Computed values

PBEsol predicts that a Mo3Pd2N(001) slab in P4_132 (10.2 Å thick layer) has a vacuum work function of 4.5 eV.
TASK gives a NaOsO3(100) slab in Pnma (10.7 Å thick layer) a vacuum work function of 5.0 eV.
HSE06 gives a V5Si(100) slab in Cmmm (6.1 Å thick layer) a vacuum work function of 5.0 eV.
r²SCAN+SOC gives the (001) surface of Y2Al3Si2 in C2/m (12.9 Å film) a vacuum work function of 3.7 eV.
LDA predicts that a BaAuGe(11-20) slab in P-6m2 (6.7 Å thick layer) has a vacuum work function of 2.9 eV.
vdW-DF-cx gives a thin (110)-oriented layer of MgZrNi2 (with a thickness of about 9 Å) a vacuum work function of 3.6 eV.
rVV10 predicts that a nanosheet of ZrTi2SnSe8 in C2/m (1-layer) has a vacuum work function of 5.7 eV.
PBEsol predicts that a La2CoPtGe4(010) slab in Amm2 (8.6 Å thick layer) has a vacuum work function of 3.7 eV.